{"formula": "YSc2Zn9", "sg": "R-3m", "xc": "r²SCAN", "mean Bader atomic volume of yttrium [Å3]": 16.5, "mean Bader atomic volume of scandium [Å3]": 12.4, "mean Bader atomic volume of zinc [Å3]": 17.5}
{"formula": "Al4CoZnO8", "sg": "F-43m, no. 216", "xc": "HSE", "largest absolute integrated magnetization in any Co atomic sphere [μ_B]": 2.51}
{"formula": "RaAs2F12", "sg": "P1, no. 1", "xc": "r2SCAN+rVV10 shifted to the HSE06 gap", "E_onset (direct absorption, α = 1/μm) [eV]": 8.47, "calculated absorption edge offset above Eg [eV]": 0.46, "E_onset (direct absorption, α = 10/μm) [eV]": 8.81, "absorption coefficient at 589 nm from direct transitions [per μm]": 0.00, "ideal solar cell efficiency for a 0.5 μm thick absorber with direct absorption only [%]": 0.0}
{"formula": "In3AuCa", "sg": "I4mm, no. 107", "xc": "r²SCAN", "spectral extent of optical hyperbolicity [eV]": 0.00, "mean imaginary part of the interband dielectric function from 800 to 2500 nm": 23}
{"formula": "Ga3RhTi4", "sg": "P4/mmm, no. 123", "xc": "r²SCAN", "bulk resistivity times mean free path along the axis where the product is largest [×10⁻¹⁶ Ω m²]": 15.7, "transport spin polarisation [%]": 8}
{"formula": "Hf3FeRu4", "sg": "P4/mmm", "xc": "r²SCAN", "mean atomic volume [Å3/atom]": 16.0}
{"formula": "Ba6As3IBr2", "sg": "C2/m, no. 12", "xc": "r2SCAN+rVV10", "distance to the convex hull [meV per atom]": 6, "crystal binding energy relative to isolated atoms [eV/atom]": 4.09, "crystal density [g/cm³]": 4.71, "ΔHf (incl. SOC) [eV/atom]": -1.838}
{"formula": "ZnAuNi2", "sg": "P4/mmm, no. 123", "xc": "r²SCAN", "Js [T]": 0.16, "spin polarization at the Fermi level [%]": -75}
{"formula": "PtPdFe4", "sg": "F-43m, no. 216", "xc": "r²SCAN", "enthalpy of formation [eV/atom]": -0.10}
{"formula": "6H-perovskite Ru2BiBa3O9", "xc": "r²SCAN", "unsigned quadrupole coupling constant (QCC) of Ru [MHz]": 108, "highest NQR transition frequency for Ru [MHz]": 32.4}
{"formula": "SnHgNa2Te4", "sg": "C2, no. 5", "xc": "r2SCAN+rVV10", "enthalpy of formation [eV/atom]": -0.51}
{"formula": "Na3ErP2O8", "sg": "C2/m, no. 12", "xc": "r2SCAN shifted to the HSE06 gap", "long-wavelength index of refraction": 1.60, "electronic dielectric constant": 2.56, "n at 589 nm": 1.61, "birefringence Δn at long wavelengths": 0.018, "Δn(589 nm)": 0.019, "Abbe number Vd": 72}
{"formula": "LiTlAgBr3", "sg": "P21/m", "xc": "r2SCAN+rVV10", "zz component of the Ag electric-field-gradient tensor in its principal axis system [×10²¹ V/m²]": -2.64, "Ag quadrupolar asymmetry parameter ηQ": 0.71}
{"formula": "AcSi3N5", "sg": "P212121, no. 19", "xc": "r²SCAN", "actinium 6d occupation number per atom": 1.2, "Ac 6d-band center vs. VBM (occupied states) [eV]": -2.49, "actinium 5f occupation number per atom": 0.4, "Ac 5f-band center vs. VBM (occupied states) [eV]": -2.43, "silicon 3p occupation number per atom": 1.1, "Si 3p-band center vs. VBM (occupied states) [eV]": -4.96}
{"formula": "YbHf(PO4)2", "sg": "C2/m", "xc": "HSE", "calculated Eg (direct) [eV]": 2.01, "calculated Eg (with SOC) [eV]": 1.40, "calculated Eg^dir (with SOC) [eV]": 1.40}
{"formula": "C14H9Cl3N2", "sg": "P-1, no. 2", "xc": "r2SCAN+rVV10", "mean Bader atomic volume of carbon [Å3]": 9.8, "mean Bader atomic volume of hydrogen [Å3]": 6.3, "mean Bader atomic volume of nitrogen [Å3]": 12.9, "mean Bader atomic volume of chlorine [Å3]": 29.6}
{"formula": "Zn2PtMg", "sg": "Pmmn, no. 59", "xc": "r²SCAN", "bare conduction-electron plasma energy Ep [eV]": 6.73, "lowest unscreened intraband plasma energy over electric-field directions [eV]": 5.86, "energy of the lowest plasmon mode [eV]": 13.44, "localized surface plasmon resonance quality factor −ε1/ε2 at 633 nm": 1.1, "αs (opaque sample) [%]": 29, "visible light transmittance of a 10 nm film [%]": 39}
{"formula": "C10H10Br4I2N2O2U", "sg": "P-1, no. 2", "xc": "r2SCAN+rVV10", "Bader partial charge averaged over Br sites [e]": -0.64}
{"formula": "IrSrLi2F8", "sg": "P-1, no. 2", "xc": "r²SCAN", "mean atomic volume [Å3/atom]": 13.6}
{"formula": "Zn3Ir2RhY3", "sg": "P-62m, no. 189", "xc": "r²SCAN", "electronic DOS at the Fermi energy [per eV per atom]": 0.43}
{"formula": "Pt9CrZr2", "sg": "P4/mmm, no. 123", "xc": "r²SCAN", "enthalpy of formation [eV/atom]": -0.85}
{"formula": "C9H6O3W", "sg": "P21/m, no. 11", "xc": "r2SCAN+rVV10", "shortest H–C bond length [angstrom]": 1.08, "shortest C–O bond length [angstrom]": 1.16, "shortest W–C bond length [angstrom]": 1.95}
{"formula": "RhRuY", "sg": "Imma, no. 74", "xc": "r²SCAN", "yttrium 4d occupation number per atom": 2.0, "band center ε_4d − EF of occupied Y states [eV]": -2.43, "ruthenium 4d occupation number per atom": 7.3, "band center ε_4d − EF of occupied Ru states [eV]": -2.53, "rhodium 4d occupation number per atom": 8.3, "band center ε_4d − EF of occupied Rh states [eV]": -2.58}
{"formula": "FeRu2(CO)6Cl6·8H2O", "sg": "P-1, no. 2", "xc": "r2SCAN+U+rVV10", "effective mass of electrons [m0]": 17.00}